Simulation summary

LuB2 contact to GaN (000-1); r2SCAN meta-GGA; interfacial energy σ: 0.25 J m-2
Ca3EuCl4F4 (P4mm); r²SCAN+U; magnetic ordering (Curie) temperature: 1.3 K; mean-field estimate of the ordering temperature: 2.7 K; Curie-Weiss temperature θ_CW: 2.7 K; magnon bandwidth W: 0.30 meV
nickel palladium telluride (NiPd2Te2) (Ibam); r2SCAN meta-GGA; lowest-energy plasmon: 16.25 eV
phe-beryllium phosphorus nitride; r2SCAN meta-GGA; electron-polaron mass m_pol: 1.5 m0; hole polaron effective mass: 1.7 m0
potassium gold telluride (KAuTe2) (P4/mbm); r²SCAN+rVV10 shifted to the HSE06 gap; coefficient of direct absorption for 589 nm light: 39 per μm
SSb2Sn2Te4 (P-3m1), electron transport; HSE06 + spin-orbit coupling; thermoelectric power at 900 K and a carrier density of 1e+18 cm⁻³: 2 uV/K
bismuth iridium iodide (BiIrI6) (C2); r²SCAN+rVV10; Ir quadrupolar coupling constant C_Q (absolute value): 47.0 MHz; highest-frequency Ir NQR line: 26.9 MHz
intermetallic Sc4IrPd2 (R-3m), 193Ir Mössbauer parameters; r2SCAN meta-GGA; Ir quadrupole splitting: 0.32 mm/s; electric field gradient V_zz at Ir: 2.10 ×10²¹ V/m²; asymmetry parameter of the electric field gradient at Ir: 0.00
ZrSiTe (P4/nmm), holes; HSE06 + spin-orbit coupling; thermoelectric power at 600 K and a carrier density of 1e+21 cm⁻³: -5 uV/K
Au2ZnAl6 (Immm), 197Au Mössbauer spectrum; r2SCAN meta-GGA; Au quadrupole splitting: -0.03 mm/s
mercury iridium fluoride (Hg2IrF8) (C2/m); r2SCAN meta-GGA; energy separation to the opposite-spin conduction band minimum: 0.43 eV
GeO4Ti (P2_1/c), substitutional antimony impurity at the germanium site (Sb_Ge); DD-RSH-CAM (remark: further charges may be stable); E_c − ε(1+/0): 0.77 eV
CaO12P4V (C2/c), T = 300 K; r²SCAN+U; phonon thermal conductivity in the a direction inside one 100 nm grain: 1.4 W/(m K); intragranular κ_lat along the b axis (grain size 100 nm): 1.9 W/(m K); lattice thermal conductivity along the c axis within a single 100 nm grain: 1.6 W/(m K)
black phosphorus, copper interstitial defect (Cu_i), Δμ at the growth limit of lowest defect ΔH_f; r²SCAN+rVV10 with HSE06 band edges (remark: further charges may be stable); charge-state +1 formation energy (E_F at the VB maximum): 1.09 eV; charge-state 0 formation energy (E_F at the VB maximum): 1.47 eV
Zr3RhPtAuZn3 (P-6); r2SCAN meta-GGA; electric field gradient V_zz at Pt: 35.7 ×10²¹ V/m²; asymmetry parameter of the electric field gradient at Pt: 0.00; electric field gradient V_zz at Au: 20.0 ×10²¹ V/m²; asymmetry parameter of the electric field gradient at Au: 0.00; Au quadrupolar coupling constant C_Q (absolute value): 264 MHz; highest-frequency Au NQR line: 132 MHz
V12Ni (R-3m); r²SCAN + spin-orbit coupling; magneto-crystalline anisotropy energy density K_MCA: -0.24 MJ/m³; MCA energy: -0.044 meV per magnetic atom